Calculated properties

Formula  System  Functional  Remark  Electron potential energy in vacuum outside the positive polar surface minus that outside the negative one [eV]
substrate-free ZrO2 film with a thickness of 5 cation layers, cut parallel to the (111) plane of the polar Pca21 crystal  polar direction c, strained -1.5% along both in-plane directions, no surface passivation  r²SCAN on r²SCAN+rVV10 geometries  not checked against measurements; it may have no barrier to the lower form; only metastable  -1.96